Compound; Space group; System; Functional; Remark; Result
zinc-blende GaAs; F-43m; Mn on Ga's site, net spin 4 μB at charge 0 and 5 μB at charge -1; HSE06; "depends on the cell's size; from an extrapolated curve; such barriers missed their lab check, and real ones can be far lower"; classical hole capture barrier at charge -1 from the configuration coordinate diagram 0.06 eV
interstitial O in amorphous InGaZnO4; -; charge -1, with O bonded to Ga at 1.97 Å, Ga at 2.06 Å, In at 2.23 Å; r²SCAN; a learned potential made the glass; q_Bader of that O -1.15 e
polar orthorhombic (Pca21) Hf0.5Zr0.5O2 with Ga on 6.25% of the cation sites and compensating vacancies on 1.56% of the O sites; -; (001) film at +1% biaxial strain, one quasi-random Hf15Zr15Ga2O63 cell, single domain, axis 1 the long one and 3 along the polarization as counted from fluorite; r²SCAN+rVV10; not checked against measurements; "C44 75 GPa; C55 61 GPa; C66 96 GPa"
H-covered Si(001)-2×1, strained by −3.0% in its plane; -; "reaction Si3H8(g) + H* → SiH3* + Si2H6(g) (exchange with a surface group; the molecule's Si atom gives one of its own H atoms to the leaving group, and takes the surface's) at a surface Si atom, 2.22 nm² cell"; transition-state theory on HSE06-D3(BJ)//r²SCAN+rVV10; "not checked against measurements; a higher saddle may lie on the way; a lower path may exist"; "base-10 logarithm of the per-site rate (s⁻¹, per free site) of barrier crossing from the gas at 1 Torr and 400 °C -9.1; base-10 logarithm of the per-site rate (s⁻¹, per free site) of barrier crossing from the gas at 1 Torr and 600 °C -6.6; base-10 logarithm of the per-site rate (s⁻¹, per free site) of barrier crossing from the gas at 1 Torr and 800 °C -5.0; base-10 logarithm of the per-site rate (s⁻¹, per free site) of barrier crossing from the gas at 1 Torr and 1000 °C -3.9; log10 k_ads→TS (k in s⁻¹) at 400 °C -1.5; log10 k_ads→TS (k in s⁻¹) at 600 °C 1.8"
Pca2₁ Hf0.5Zr0.5O2 with 3.12% Mg on cation sites, compensated by vacancies on 1.56% of O sites; -; Zr16Hf15MgO63 SQS (one configuration), (001) film strained biaxially by +2%, collective polarization reversal, o-t-o path; LDA; "not checked against measurements; the tetragonal structure is no minimum here, so the path may pass by others"; "ΔE between final and initial polarization states, E_final − E_initial, with dopants kept on their original sites 8.8 meV per formula unit; spontaneous polarisation along c, taken as half the switched charge 46.6 μC cm⁻²"
4H-SiC; -; C monovacancy neighboring Ti replacing Si (VC–TiSi), at the h site of C and the k site of Si, spin moment 1 μB in charge state +1 and 0 μB in charge state 0; HSE06; "the spin is unsure; such values missed their lab check"; "relaxation energy in charge state +1, from the equilibrium geometry of charge state 0 0.46 eV; S (q = +1, from the q = 0 geometry) 9.6; effective phonon energy at charge +1, +1/0 configuration coordinate 42 meV; relaxation energy in charge state 0, from the equilibrium geometry of charge state +1 0.46 eV; S (q = 0, from the q = +1 geometry) 9.0; effective phonon energy at charge 0, +1/0 configuration coordinate 44 meV"
Ge; Fd-3m; Ge-site P at the (111) ESF, net charge +1, measured from its energy on the bulk site; HSE06 on r²SCAN geometries (VASP); not checked against measurements; "relative energy of the site with local cubic stacking at a distance of 1.2 Å from the middle of the fault -0.017 eV; site energy ΔE in a hexagonal (ABA) stacking environment, 2.0 Å from the central plane of the planar defect -0.017 eV"
gaseous TeOBr; -; name: bromooxotellurium; ωB97M-V without VV10//ωB97X-D3(BJ); -; dipole moment μ 3.20 D
Al3Sc; Pm-3m; Au migration by the vacancy mechanism, on Al's site, paired with a vacancy of Al; PBEsol on r²SCAN geometries; "not checked against measurements; activation energies built on it missed their lab check"; "3D migration barrier 1.18 eV; highest transition-state energy among the impurity hops, referenced to the ground-state impurity–vacancy complex 1.18 eV"
gaseous Rh(acac)(chd); -; name: (acetylacetonato)(1,3-cyclohexadiene)rhodium; binary-encounter-Bethe (BEB) theory on Hartree-Fock orbitals with an ωB97M-V threshold; "not checked against measurements; Hartree-Fock's electronic state may differ from DFT's"; "peak total electron-impact ionisation cross-section 33.4 Å²; E(σ_max) for electron-impact ionization 80 eV"
gaseous pentakis(dimethylamido)niobium (Nb(NMe2)5); -; Nb atom (bonded to 5 N), isolated, in vacuum; r²SCAN ΔSCF on r²SCAN+rVV10 geometries; "its lab check passed, but lacked some of these elements; less sure for a transition metal in a compound"; "Nb 3d5/2 chemical shift referenced to the niobium atom bonded to 5 Cl in the free NbCl5 molecule -4.56 eV; Nb 3d5/2 CLS in the initial-state approximation, relative to Nb bonded to 5 Cl in an isolated NbCl5 molecule -4.06 eV; screening contribution to the Nb 3d5/2 binding energy shift with respect to Nb bound to 5 Cl atoms in gaseous NbCl5 -0.50 eV"
2L MoS2 (3R, AbA/BcB); -; strain: -2% biaxial, stacking order: bottom → top, anions: uppercase; HSE06 on r²SCAN+rVV10 geometries; not checked against measurements; calculated electronic band gap 2.09 eV